Calculations on substitutional gold (Au_C) in C in Fd-3m, cubic (charge -1, spin 1, about C3v symmetry, nucleus: C with 4 C at 1.50 to 1.57 Å, 2.57 Å from the atom with the most spin, mean of 6 alike) with r2SCAN on HSE06 geometries (remark: in a test radical the isotropic part was over 25% off the all-electron value) yield a ¹³C Fermi contact term a of -6.49 MHz and a b(¹³C) (where A∥ = a + 2b) of -0.47 MHz.
Calculations on the beryllium–nitrogen complex (Be_Si–N_C) in 4H-SiC (4H polytype, charge 0, spin 1/2, on the hexagonal site of C and the hexagonal site of Si, about Cs symmetry, nucleus: C with 4 Si at 1.89 to 1.91 Å, 2.98 Å from the atom with the most spin, mean of 2 alike) with r2SCAN on HSE06 geometries (remark: in a test radical the isotropic part was over 25% off the all-electron value) yield a ¹³C Fermi contact term a of 14.6 MHz and a b(¹³C) (where A∥ = a + 2b) of 6.59 MHz.